At the r2SCAN level, CaAgAsO4 [Cmcm] (at 300 K) shows a lattice thermal conductivity of 2.9 W/(m K), an isotopically pure lattice thermal conductivity of 2.9 W/(m K), a lattice thermal conductivity in 100 nm grains of 2.5 W/(m K), a lattice thermal diffusivity of 1.3 mm²/s, an isochoric heat capacity of 2.34 MJ/(m³ K) and a heat capacity weighted anharmonic linewidth percent of frequency of 4.1.
According to r2SCAN+rVV10, SeO2 [P42/mbc] has a mean on site force constant (Se) of 482 N/m and a mean on site force constant (O) of 242 N/m.